HSE06 + transition-state theory with r2SCAN prefactors gives interstitial H in amorphous InGaZnO4 (cooled at 270 K/ps) (mean over sites) (remark: a learned potential made the glass; not checked against measurements) an order of magnitude (log10) of the per-second rate at which the proton moves to another O by its lowest-barrier hop at 100 °C, charge state +1 of 5.0, an order of magnitude (log10) of the per-second rate at which the proton moves to another O by its lowest-barrier hop at 250 °C, charge state +1 of 7.3 and an order of magnitude (log10) of the per-second rate at which the proton moves to another O by its lowest-barrier hop at 400 °C, charge state +1 of 8.6.